Simulation summary

Q: What does PBE give for the tantalum niobium oxide TaNbO5 (I4mm) (P = 8 GPa)?
A: The relative volume variation is -5.336 %.